Computed values

Cu2Ru2O5 [P1, no. 1]
functional: r²SCAN
formation energy per atom: -0.89 eV/atom

scheelite-type SrMoO4 [I41/a]
functional: r²SCAN
net magnetic moment μ: 0.00 μB/atom

orthorhombic niobium oxyphosphate
functional: the RPA on two polymorphs
change in the energy above the starting phase on going from DFT to RPA: 0.0 meV/atom
RPA energy relative to the starting structure: 0.0 meV/atom
additional stabilization from the RPA relative to the starting structure: 0.0 meV/atom

CrP2N5 [P4/nmm, no. 129]
functional: r2SCAN+rVV10
net magnetic moment μ: 0.00 μB/atom

Y4As2Se3 [P63/mmc, no. 194]
functional: r2SCAN+rVV10
net magnetic moment μ: 0.00 μB/atom

W4Fe4Si3As [P-43m]
functional: r²SCAN
atomic volume: 14.1 Å^3/atom

ZrTi3CrMn3Fe4 [R3m, no. 160], (02-21) slab
functional: r²SCAN
surface formation energy: 2.37 J/m2

Ni3Pd13Te2 [P4/mmm, no. 123]
functional: r2SCAN+DMFT at 600 K with a fixed double counting, paramagnetic
PM-state E_gap (DMFT): 0.0 eV
largest equal-time local moment along one axis in DMFT: 1.05 μB
maximum persistent local magnetic moment along one axis in the paramagnetic state (DMFT): 0.84 μB